DFT results

Calculations on amorphous GeAsSbS (atomic ratio Ge:As:Sb:S = 16:6:10:68) with r2SCAN+rVV10 (remark: a learned potential made the glass) yield an electronic dielectric constant of 5.36 and an ε(0) of 8.10.
Calculations on amorphous GaAsSe (atomic ratio Ga:As:Se = 17:48:35) with r2SCAN+rVV10 (remark: a learned potential made the glass; the alloy has partly unmixed) yield an electronic dielectric constant of 9.80 and an ε(0) of 15.3.
With r2SCAN+rVV10, we obtain for amorphous Si–Al–Ca–O (22.7 at.% Si, 8.1 at.% Al, 5.9 at.% Ca and 63.4 at.% O) (remark: a learned potential made the glass) an electronic dielectric constant of 2.44 and an ε(0) of 6.18.
With r2SCAN+rVV10, we obtain for amorphous Hf–Si–O–N (20.8 at.% Hf, 17.7 at.% Si, 30.8 at.% O and 30.8 at.% N) (remark: a learned potential made the glass) an electronic dielectric constant of 4.69 and an ε(0) of 16.2.
With r2SCAN+rVV10, we obtain for amorphous Al62B20Si11Ca7 oxide (remark: a learned potential made the glass) an electronic dielectric constant of 2.64 and an ε(0) of 7.43.
Calculations on amorphous Al74Si26 oxynitride with 43% N with r2SCAN+rVV10 (remark: a learned potential made the glass) yield an electronic dielectric constant of 3.33 and an ε(0) of 8.37.
Calculations on amorphous Si–Sr–B–O–N (25.4 at.% Si, 10.3 at.% Sr, 7.3 at.% B, 26.2 at.% O and 30.7 at.% N) with r2SCAN+rVV10 (remark: a learned potential made the glass) yield an electronic dielectric constant of 3.16 and an ε(0) of 8.42.
With r2SCAN+rVV10, we obtain for amorphous B–Zn–Al–Ca–O (19.5 at.% B, 9.5 at.% Zn, 7.4 at.% Al, 6.9 at.% Ca and 56.7 at.% O) (remark: a learned potential made the glass) an electronic dielectric constant of 2.72 and an ε(0) of 7.84.